Computed values

LDA run on ZrSnSe2Te2 (P-3m1), -1.5% biaxial strain in the (0001) plane finished: density of states within about 0.2 eV of the Fermi energy = 0.344 states/eV per atom
r²SCAN+rVV10 run on Nb3 Pt1 (Pm-3n), at the lattice parameters of Hf3Pt finished: density of states within about 0.2 eV of the Fermi energy = 1.393 states/eV per atom
r2SCAN run on Fe1 Mn1 Nb1 (Imma), uniaxial [100] strain of +2%, laterally clamped finished: density of states within about 0.2 eV of the Fermi energy = 1.251 states/eV per atom, energy difference ΔE with respect to the unstrained lattice = 6.406 meV per atom, applied uniaxial stress (σ > 0 for tension) = 8.050 GPa
PBEsol run on S1 Sn1 Zn1 (P21/m), at the lattice parameters of HgSnS finished: density of states within about 0.2 eV of the Fermi energy = 0.245 states/eV per atom
MS2 run on Cu3 Ni1 Pd1 Sc1 (R3m), +1.5% isotropic strain within the (0001) plane finished: density of states within about 0.2 eV of the Fermi energy = 0.456 states/eV per atom
r2SCAN run on Y3PdIn5 (P-62m) finished: density of states within about 0.2 eV of the Fermi energy = 0.289 states/eV per atom
PBEsol run on Au1 Ba2 Ca1 (Pmmn), -0.8% isotropic strain within the (100) plane finished: density of states within about 0.2 eV of the Fermi energy = 1.084 states/eV per atom, energy difference ΔE with respect to the unstrained lattice = 0.543 meV per atom, average in-plane stress (σ_xx + σ_yy)/2 (tensile > 0) = -0.230 GPa
MN15-L run on NiAs-type aluminum phosphide, biaxially strained by -2.25% in the (11-20) plane, cell otherwise fixed finished: density of states within about 0.2 eV of the Fermi energy = 0.066 states/eV per atom
PBEsol run on B1 Mn1 Zn1 (Cmmm) finished: density of states within about 0.2 eV of the Fermi energy = 0.639 states/eV per atom, spin polarization P close to the Fermi level = -8.41 %, max. atomic spin moment m_s = 0.258 μ_B
WC run on C4 Ge4 La1 (P-6m2) finished: density of states within about 0.2 eV of the Fermi energy = 0.376 states/eV per atom
HSE06 run on Cu2 Mn1 Pt1 (P4/mmm) finished: density of states within about 0.2 eV of the Fermi energy = 0.160 states/eV per atom, spin polarization P close to the Fermi level = -4.95 %, max. atomic spin moment m_s = 4.345 μ_B
HSE06 run on Ga6 Sr1 (P4/mmm) finished: density of states within about 0.2 eV of the Fermi energy = 0.264 states/eV per atom
HSE06 run on Au1 Ge1 In2 Sr1 (I4mm) finished: density of states within about 0.2 eV of the Fermi energy = 0.195 states/eV per atom
r2SCAN run on N5 Nb1 Ti4 (I4/mmm) finished: density of states within about 0.2 eV of the Fermi energy = 0.410 states/eV per atom
LDA run on Ag1 In4 Ni1 (P4/mmm) finished: density of states within about 0.2 eV of the Fermi energy = 0.418 states/eV per atom
PBEsol run on Co1 Pd2 Pt1 Si5 (P3m1), uniaxial [0001] strain of +3%, laterally clamped finished: density of states within about 0.2 eV of the Fermi energy = 0.371 states/eV per atom, energy difference ΔE with respect to the unstrained lattice = 7.897 meV per atom, applied uniaxial stress (σ > 0 for tension) = 5.707 GPa
LDA run on Co1 Mn3 Nb2 (R-3m) finished: density of states within about 0.2 eV of the Fermi energy = 1.082 states/eV per atom
SCAN run on F6 Sc1 W1 (Fm-3m) finished: density of states within about 0.2 eV of the Fermi energy = 1.328 states/eV per atom
LDA run on P2 Si1 Zr6 (P-62m) finished: density of states within about 0.2 eV of the Fermi energy = 0.344 states/eV per atom
PBEsol run on Nb1 Ru3 Sn2 V1 (R3m) finished: density of states within about 0.2 eV of the Fermi energy = 0.130 states/eV per atom
r2SCAN run on Al2 Co1 Y1 (Cmcm) finished: density of states within about 0.2 eV of the Fermi energy = 0.719 states/eV per atom, Hill shear modulus = 51.23 GPa, aggregate Young's modulus Y (VRH) = 130.3 GPa, polycrystalline Poisson's ratio ν (Hill average) = 0.272, isotropic aggregate V_P = 5.866 km/s, transverse elastic wave velocity in the polycrystal = 3.284 km/s
HSE03+SOC run on Ge2 La3 Pt2 (Immm) finished: density of states within about 0.2 eV of the Fermi energy = 0.551 states/eV per atom
r2SCAN run on Cs1 I3 Zr1 (P63/mmc) finished: density of states within about 0.2 eV of the Fermi energy = 0.592 states/eV per atom
PBEsol run on In2 Mg3 Pt2 (R-3m) finished: density of states within about 0.2 eV of the Fermi energy = 0.289 states/eV per atom, Hill shear modulus = 27.19 GPa, aggregate Young's modulus Y (VRH) = 74.50 GPa, C11 = 163.7 GPa, C12 = 127.8 GPa, C13 = 38.65 GPa